Computed values

formula	symmetry	theory	remark	energy of mixing from Li2S and K2S in the Fm-3m structure [meV/atom]
KLiS	F$\bar{4}$3m	r2SCAN meta-GGA	doubtful: it includes the strain energy of another functional's geometry	258.4
K$_7$LiS$_4$	P$\bar{4}$3m	PET-OMAD-S (machine-learned potential)	doubtful: the cell and its end members may not have kept one structure	70.33